Within DFT (r2SCAN), CaPd$_{15}$Bi$_{4}$ in No. 123 is found to have an occupation n_4d per Pd atom of 9.4, a palladium 4d band centre (filled states only, Fermi level at zero) of -2.81 eV, an occupation n_6s per Bi atom of 1.7, a bismuth 6s band centre (filled states only, Fermi level at zero) of -11.49 eV, an occupation n_6p per Bi atom of 2.9 and a bismuth 6p band centre (filled states only, Fermi level at zero) of -4.75 eV. Within r2SCAN shifted to the HSE06 gap, AgCu$_{2}$F$_{8}$ in No. 14 is found to have a refractive index n at 13° from [100] (λ = 589 nm) of 1.76, a refractive index along the b axis at 589 nm of 2.26 and a 589 nm refractive index for polarization 50° off the c-axis of 2.46.